CoFe, (110)-oriented film, thickness ~10 Å, Pt replacing the outermost Fe atoms by PBE → work function 5.36 eV
Hf2VC3 in Immm by optB88-vdW (remark: doubtful: it includes the strain energy of another functional's geometry) → energy of formation -0.84 eV per atom
Ge3C in R3m, neutral Ge-on-C antisite, 28-atom cell by GFN1-xTB (tight binding) → density of states within about 0.4 eV of the Fermi level 0.222 states/eV per atom
Cd2SnO4 in Pbam, (010) surface, 5.0 Å film by PBEsol → ionization potential 5.73 eV
monoclinic zirconium oxide, (001)-oriented surface, film 10.3 angstroms in thickness by LDA → ionization potential 7.33 eV
HfGeZrTiO8 in P2 by PBE (remark: doubtful) → mean electron mass 1.14 electron masses
Fe3Co2 in R-3m by SevenNet-0 (machine-learned potential) → energy of formation -0.06 eV per atom
ScGa2Al3N6 in C2/m, (010)-oriented surface, film 13.4 angstroms in thickness by MACE-MPA-0+D3(BJ) (machine-learned potential) → surface energy 2.75 J/m²
ordered Cs0.75Rb0.25H in Pm-3m by PBEsol → mean electronic relative permittivity 3.212, long-wavelength refractive index (mean over directions) 1.792, birefringence (extraordinary less ordinary index) 0.000
Co4Ni3PtB4 in Amm2 by PBEsol → mean distance from Pt to its 15 nearest neighbours 2.513 Å
bismuth antimonide in P2/m, (001)-oriented surface, film 19.2 angstroms in thickness by PET-MAD-S 1.6 (machine-learned potential) → surface energy 0.27 J/m²
TiVNb2O8 in Immm by HSE06 → largest spin moment on one atom 1.523 μB